Computed values

| Crystal | System | Method | Remark | Activation energy Ea (reference: reactants adsorbed separately) [eV] |
|---|---|---|---|---|
| conversion of adsorbed CH3C(C)CH3 and adsorbed oxygen into adsorbed CH3C(C)CH2 and adsorbed OH on W(110) | - | RPBE//rev-vdW-DF2 | - | 1.29 |
| reaction Ru(Me-amd)* + H* → Ru* + HMe-amd* on Ru(10-15) | HMe-amd: N,N'-dimethylacetamidine, Me-amd: N,N'-dimethylacetamidinate | r²SCAN+rVV10//rev-vdW-DF2 | the same calculation in rev-vdW-DF2 missed its lab check; the saddle is only one stage's, and another may be higher; DFT didn't follow the whole path | 1.75 |
| surface reaction TiI4* + SiH3* ⟶ TiI3* + SiH3I* on the Si/Ti-terminated Ti5Si3(0001) slab | - | rev-vdW-DF2 | this method missed its lab check; the program warned about an electronic state | 1.14 |
| reaction Ir(EtCp)* + H* → Ir* + EtCpH* on Ir(211) | EtCpH: 1-ethylcyclopentadiene | rev-vdW-DF2 | this method missed its lab check; the saddle is only one stage's, and another may be higher; DFT didn't follow the whole path | 1.52 |
| surface reaction Al(C2H5)3* + ScI3* ⟶ Al(C2H5)3I* + ScI2* on the Al/Sc-terminated Al3Sc(111) slab | - | r²SCAN+rVV10//rev-vdW-DF2 | the same calculation in rev-vdW-DF2 missed its lab check | 1.41 |
| surface reaction TiF4(ads) + AlCl3(ads) → AlCl3F(ads) + TiF3(ads) on Al-terminated Al3Ti(110) | - | r²SCAN+rVV10//rev-vdW-DF2 | the same calculation in rev-vdW-DF2 missed its lab check | 1.03 |
| the reaction CH2CCHCCH* + O* → CHCCHCCH* + OH* on Mo(321) | - | rev-vdW-DF2 | this method missed its lab check | 1.03 |
| conversion of surface-bound Me-amd and CH3CH2OH into surface-bound HMe-amd and CH3CH2O on nickel (111) | HMe-amd: N,N'-dimethylacetamidine, Me-amd: N,N'-dimethylacetamidinate | r²SCAN+rVV10//rev-vdW-DF2 | the same calculation in rev-vdW-DF2 missed its lab check | 0.32 |
| reaction Rh(acac)(CO)2* + O* → Rh(CH3C(O)CHC(CH2)O)(CO)2* + OH* on Rh(211) | acac: acetylacetonate | optB88-vdW//rev-vdW-DF2 | the same calculation in rev-vdW-DF2 missed its lab check | 1.42 |
| Langmuir–Hinshelwood step Ta(CH3O)* + H* → Ta* + CH3OH* on Si-terminated TaSi2(10-12) | - | optB88-vdW//rev-vdW-DF2 | the same calculation in rev-vdW-DF2 missed its lab check; the saddle is only one stage's, and another may be higher; DFT didn't follow the whole path | 2.30 |
| conversion of adsorbed Al(CH3)3 and adsorbed CuI into adsorbed Al(CH3)3I and adsorbed Cu on Al-terminated θ-CuAl2(001) | - | optB88-vdW//rev-vdW-DF2 | the same calculation in rev-vdW-DF2 missed its lab check; only an estimate, as no saddle converged; further bonds break past the saddle | 0.65 |
| reaction Mo((CH3)3CNH)N* + H* → MoN* + (CH3)3CNH2* on Mo/N-terminated β-Mo2N(001) | - | optB88-vdW//rev-vdW-DF2 | the same calculation in rev-vdW-DF2 missed its lab check; the saddle is only one stage's, and another may be higher; DFT didn't follow the whole path | 1.91 |